Simulation summary

At the r2SCAN+rVV10 level, an orthorhombic (Pca2_1) Hf0.5Zr0.5O2(001) ferroelectric capacitor with O-terminated RuO2(100) electrodes at zero bias (8 cation planes thick, ordered alloy, rutile RuO2 strained to fit the film, abrupt single-domain model, polarization counted from cubic fluorite, with 1/2 H added for each outermost cation at its top interface, polarized toward the top interface) (remark: not checked against measurements; an electrode reconstructed; an energy is sensitive to spin; the reference film became distorted at an interface; includes any change in the interface's reconstruction) shows a H incorporation energy at the interface vs. the stoichiometric interface and H2 at 0 K (uncorrected) of -0.82 eV per H added.